DFT results

Crystal	Space group	Theory	E_f [eV atom⁻¹]
Cd4Se2STe	Pm, no. 6	r²SCAN	-0.7